Simulation summary

1. NiSnO3 (space group R-3): r²SCAN+rVV10 bulk modulus B0 190 GPa
2. AlRe2O6 (space group P42/mnm): r2SCAN bulk modulus B0 278 GPa